HSE06 hybrid DFT run on monoclinic hafnia, In–Cu complex (In_Hf–Cu_i), charge-state-specific ground-state geometry (remark: not checked against measurements) finished: lowest principal elastic dipole moment at charge 0 (positive sign: defect expands the lattice) = 8.6 eV, second-largest principal component of the elastic dipole tensor for charge state 0 (positive if the defect expands the lattice) = 9.7 eV, maximum eigenvalue of the elastic dipole tensor Pij for q = 0 (positive = expansive) = 14.5 eV